DFT results

When SrMnP in P4/nmm (at 4.5 GPa) is calculated with PBEsol, the incompressibility is 64 GPa.